First-principles data

| Compound | System | Functional | Remark | Segregation energy from a substitutional site in bulk WSi2 (negative if bound) [eV] |
|---|---|---|---|---|
| Ru substituting for Si at the (114)[1-10] symmetric tilt grain boundary in C11b WSi2 | substituting for Si 0.2 Å from the boundary plane, one solute atom per 0.82 nm² | r²SCAN | not checked against measurements | -3.67 |